Task: estimate the rev-vdW-DF2//r2SCAN+rVV10 result for the reaction GaCl3(g) → GaCl2* + Cl* (dissociative adsorption) at two neighbouring atoms of a step's edge (bare Si and bare Si) on otherwise H-terminated Si(001)-(2×1) with nonrebonded SB steps (A = 4.73 nm² per surface cell) (remark: r2SCAN+rVV10 missed its lab check on barriers; a barrierless path may exist; a higher saddle may lie on the way; a spin crossing wasn't calculated; the saddle covers only a later part of the step; the saddle covers only part of the step).
Answer: reverse barrier 0.43 eV

Q: What does HSE06 (partly with r2SCAN force constants) + T-matrix and Boltzmann transport give for a cobalt atom occupying a hafnium lattice site in baddeleyite-type hafnium(IV) oxide (charge state -2, 3 unpaired electrons, free-carrier scattering neglected, defect concentration 1 × 10²⁰ cm⁻³) (remark: the same calculation in r2SCAN missed its lab check on dopants that give free carriers; the defect's scattering is probably a little low; leaves out scattering by the defect's spin or reorientation; the host's anharmonic force constants fit less well than usual)?
A: The mean phonon-defect scattering rate from the force-constant change alone (1.5 THz) is 5.6 ns⁻¹, the mean phonon-defect scattering rate from the force-constant change alone (2 THz) is 60 ns⁻¹, the mean phonon-defect scattering rate from the force-constant change alone (3 THz) is 82 ns⁻¹, the mean phonon-defect scattering rate from the force-constant change alone (4 THz) is 63 ns⁻¹, the mean phonon-defect scattering rate from the force-constant change alone (6 THz) is 79 ns⁻¹ and the mean phonon-defect scattering rate from the force-constant change alone (8 THz) is 79 ns⁻¹.

Task: estimate the r2SCAN+rVV10 with HSE06 band edges result for a zinc atom occupying a cadmium lattice site in zinc-blende cadmium(II) telluride [F-43m, #216] (best-case growth conditions for incorporation, μ_Zn = -0.04 eV and μ_Cd = 0 eV with the elemental standard states as zero) (remark: not checked against measurements).
Answer: formation energy with Fermi level at valence band top (charge 0) 0.08 eV and formation energy with Fermi level in mid gap 0.08 eV

Task: estimate the r2SCAN + harmonic transition-state theory result for C_i diffusion in RuO2 (ruthenia) [P4_2/mnm, #136] (along [001], the fastest diffusion direction, p(CH4) = p(H2) = 1 bar, assuming a dilute solution and no compound formation) (remark: not checked against measurements; run without spin, though r2SCAN would give the crystal moments; one hop wasn't confirmed by a DFT saddle, so a barrier may be higher).
Answer: log10 of the permeability in atoms/(m s) (100 °C) -34.9, log10 of the permeability in atoms/(m s) (400 °C) -7.3 and log10 of the permeability in atoms/(m s) (800 °C) 5.7

Q: What does ωB97M-V/SMD//B3LYP-D4 give for the second intermediate in the aqueous cleavage of the Si-N bond of Si(OH)3-NHSiH3 (a cluster model of silicon nitride) by HF2⁻ (2 further explicit waters, etchant at 1 mol/L, associative path; at this point: adduct)?
A: The Si-N Wiberg bond order (bond to the leaving group) is 0.41, the intrinsic atomic orbital charge on the central Si is 1.89 e, the intrinsic atomic orbital charge on the leaving N is -0.96 e and the Si-F Wiberg bond order (new bond) is 0.51.

Task: estimate the rev-vdW-DF2 result for HCl adsorbed on Ni-terminated δ-Ni2Si(100) (axes b < a < c) precovered with 11.5 H per nm² (1.05 nm² cell) (remark: this method missed its lab check on clean surfaces; an adsorbed state may be short-lived).
Answer: adsorption energy (negative if bound) -0.29 eV and change in adsorption energy from the clean surface (positive if weaker) 0.20 eV

Task: estimate the optB88-vdW//rev-vdW-DF2 result for SiCl2SiCl3 adsorbed on Si-terminated HfSi(210) (axes b < c < a) (remark: the same calculation in rev-vdW-DF2 missed its lab check; some starts fell apart, so it may be short-lived).
Answer: formation energy (against HCl(g), SiH4(g) and H2(g)) -6.52 eV

Task: estimate the DFT (r2SCAN) result for an O atom (bonded to 3 In and 1 Zn; to 3 In without the defect; 2.76 Å from the defect) at interstitial H (charge -1; as a hydroxyl; nearest metals Zn at 2.4 Å, In at 2.5 Å, Zn at 2.8 Å, Zn at 2.8 Å and Zn at 2.9 Å) in amorphous In-Zn oxide (In:Zn = 2:1) (remark: such values missed their lab check; a learned potential made the glass; it may ionize in a larger cell; metals trap two of the electrons, and in HSE06 such forms are almost never as stable as charge +1; includes a lasting rearrangement of the glass).
Answer: quadrupole coupling C_Q of ¹⁷O 2.85 MHz and field-gradient asymmetry η 0.65

Task: estimate the LAK on r2SCAN geometries result for an In atom (bonded to 5 O; 3.59 Å from the defect) at interstitial H (charge +1; as a hydroxyl; nearest metals Zn at 2.3 Å, In at 2.4 Å, In at 2.6 Å, In at 2.7 Å and In at 3.5 Å) in In-Ga-Zn oxide (amorphous, 3:2:1 metal atomic ratio) (remark: such values missed their lab check, which had only other elements; a learned potential made the glass).
Answer: quadrupole coupling C_Q of ¹¹⁵In 154 MHz

Task: estimate the HSE06 on r2SCAN geometries result for an O atom (bonded to 4 In; 2.97 Å from the defect) at an O vacancy holding one H (charge +1; as H on metal; the missing O was bonded to 3 In; nearest metals In at 1.9 Å, In at 2.0 Å, In at 2.1 Å, In at 3.6 Å and In at 3.7 Å) in amorphous In-Zn oxide (In:Zn = 5:1) (remark: such values missed their lab check; a learned potential made the glass).
Answer: quadrupole coupling C_Q of ¹⁷O 2.59 MHz

Task: estimate the DFT (r2SCAN) result for a Ga atom (bonded to 5 O; 3.00 Å from the defect) at an O vacancy holding one H (charge -1; as H on metal; the missing O was bonded to 2 Ga and 2 Zn; nearest metals Ga at 1.6 Å, Zn at 1.7 Å, Zn at 2.0 Å, Ga at 2.5 Å and Zn at 3.4 Å) in a-InGaZnO4 cooled at a rate of 3 × 10¹² K/s (remark: not checked against measurements; a learned potential made the glass; it may ionize in a larger cell; metals trap two of the electrons, and in HSE06 such forms are almost never as stable as charge +1; without the cell's charged background, about 0.2 eV higher per unit of positive charge; with the core hole its sign may differ).
Answer: initial-state Ga 1s binding-energy shift (relative to its element's mean in the defect-free film) 0.13 eV and initial-state Ga 1s binding-energy shift (relative to the same atom without the defect) 0.10 eV

Q: What does ωB97X-D3(BJ) give for PtF6 + CH3CH2OH → Pt(CH3CH2O)F5 + HF (gas-phase protonolysis)?
A: The Pt-O distance (new bond in the first product) is 1.99 Å, the Pt-O Mayer bond order (new bond in the first product) is 0.62, the Hirshfeld charge on the Pt in the first product is 0.91 e, the H-F distance (new bond in the second product) is 0.93 Å and the H-F Mayer bond order (new bond in the second product) is 0.97.

Q: What does r2SCAN on r2SCAN+rVV10 geometries give for a surface Al atom (bonded to 5 O, and to Cl of the adsorbate; 1.6 Å below the adsorbate-free surface's top heavy atom) beside reacted SiMe3Cl (split into C3H9Si (on O) and Cl (on Al)) on Al2O3(1-102) (α phase, hydroxylated, terminal OH: 4.1 nm⁻², bridging OH: 4.1 nm⁻²) (adsorbed at an areal density of 0.82/nm²) (remark: other products may be lower)?
A: The Bader charge of Al (ground state) is 2.50 e and the Bader charge of Al (with the core hole, counting its charge) is 2.87 e.

Task: estimate the optB88-vdW//rev-vdW-DF2 result for the reaction MoH2Cp2* + O* → MoH2(Cp)* + cyclo[CH(O)CHCHCHCH]* on Mo(111) (remark: the same calculation in rev-vdW-DF2 missed its lab check; an adsorbate's ring lies on the surface, and has nearly left its metal; the barrier may be far too high, as the path may not begin at the reactant's lowest pose; DFT didn't follow the whole path).
Answer: activation barrier from the separately adsorbed reactants 2.13 eV

Q: What does PBEsol on HSE06 geometries give for a gold atom occupying an aluminum lattice site in wurtzite aluminium nitride (charge 0, spin 1, about C1 symmetry, nucleus: Al with 4 N at 1.86 to 1.89 Å, 3.25 Å from the atom with the most spin) (remark: the isotropic part lacks core polarization)?
A: The isotropic ²⁷Al hyperfine coupling a is -6.00 MHz and the axial ²⁷Al hyperfine coupling b (A∥ = a + 2b) is 0.27 MHz.

Q: What does DFT-PBEsol give for phosphorus grain boundary diffusion in fcc rhodium at the Σ9 (221)[1-10] symmetric tilt GB (remark: the same calculation in r2SCAN missed its lab check)?
A: The energy of the substitutional P above the most stable state of P there is 0.46 eV, the energy of the pair of substitutional P and a vacancy on Rh sites above the most stable state of P there is 1.56 eV and the energy of the P interstitial or interstitialcy above the most stable state of P there is 0.00 eV.

Task: estimate the r2SCAN ΔSCF on HSE06 geometries result for a Si atom (bonded to 4 O at 1.59 to 1.64 Å; 4.6 Å from the defect's centre; 5.4 Å into the amorphous SiO2 from the other interface) at interstitial H (charge +1; 4.8 Å into the amorphous SiO2 from the interface) in a stack of SiO2 on Si(001) under 1.5% biaxial compression (remark: atoms' shifts narrowly missed their lab check; one small model of the interface; the frozen core made Si's shifts 12% too large in test molecules).
Answer: core-level Si 2p binding-energy shift (relative to the same atom without the defect) 0.70 eV

Q: What does DFT (r2SCAN) give for a pair made of a carbon atom occupying an oxygen lattice site and a silicon atom occupying a hafnium lattice site in ordered Hf0.5Zr0.5O2 [Pc, #7] (polar orthorhombic phase, alternating Hf/Zr (001) layers, charge state +2, O site coordinated by 2 Hf (2.12–2.24 Å) and 2 Zr (2.15–2.26 Å)) (remark: such values missed their lab check)?
A: The initial-state O 1s binding-energy shift from the perfect crystal (one atom 3.3 Å from the defect's centre) is 0.34 eV, the initial-state O 1s binding-energy shift from the perfect crystal (one atom 3.4 Å from the defect's centre) is 0.46 eV and the initial-state O 1s binding-energy shift from the perfect crystal (one atom 3.5 Å from the defect's centre) is 0.22 eV.

Task: estimate the ωB97M-V//r2SCAN+rVV10 result for Ti(NMe2)4 adsorbed on bare hexagonal La2O3(0001) (intact molecule, surface coverage 0.83 nm^-2) (remark: not checked against measurements).
Answer: adsorption energy (negative if bound) -2.08 eV

Task: estimate the r2SCAN+rVV10 result for GaN(10-10) + 4.1 H/nm² (adsorbed on the bare surface) (surface area of 0.99 nm² per cell) (remark: from a provisional projection).
Answer: mean ICOHP of the intact back bonds to Ga before the modification (surface N bonded to 1 H of the added atoms) -7.05 eV and mean ICOHP of the intact back bonds to Ga after the modification (surface N bonded to 1 H of the added atoms) -5.53 eV

Q: What does hybrid DFT (HSE06) give for H interstitial in amorphous Sn-Zn-O (Sn:Zn = 1:2) (mean of 3 sites each with 3 Zn neighbours, EF = E_CBM, ½H2 reference) (remark: a learned potential made the glass; not checked against measurements; some of its traps are shallow in r2SCAN, and may ionise in a larger cell)?
A: The formation energy (charge -1, counting only the hydride at -1) is 1.08 eV.

Task: estimate the B3LYP-D4/C-PCM result for the aqueous cleavage of the Si-O bond of Si(OH)-O at a corner of the cage Si4O6, whose other corners bear H (a cluster model of SiO2) by H3PO4 (3 further explicit waters, etchant at 1 mol/L, associative path) (remark: this method missed its lab check).
Answer: Gibbs energy rise at 25 °C (between the two points that set ωB97M-V's barrier) 31.4 kJ/mol

Q: What does PBEsol ΔSCF on r2SCAN+rVV10 geometries give for a C atom (bonded to 2 H, N and C; C-N 1.39 Å, C-C 1.51 Å) of intact adsorbed SiH3(NEt2) on Ir(111) surface with a 1/4 ML (2×2) oxygen overlayer in fcc hollow sites (adsorbed at an areal density of 0.98/nm²) (remark: its lab check passed, but had no case like this; at best metastable, as a reacted form is lower)?
A: The core-level C 1s binding energy (from the Fermi level, calibrated to one measured line) is 284.88 eV.

Q: What does LC-ωPBE + transition-state theory with a kT/h prefactor give for a Si dangling bond (backed by one Ge, one O and one Si) near the interface of HfO2/SiO2 on Si0.5Ge0.5(001) strained to Si (0.4 Å into the Si0.5Ge0.5 from interface 4, the lower (001) face of Si0.5Ge0.5 against SiO2, total charge 0, reaction: Si• + H2O → Si-OH + H) (remark: one path at one site in one model; the molecule starts bonded to another atom; the released atom ends up bonded, not free; not checked against measurements)?
A: The log10 of the zero-point-corrected forward rate per second (at 125 °C) is -4.6 and the log10 of the zero-point-corrected forward rate per second (at 400 °C) is 2.8.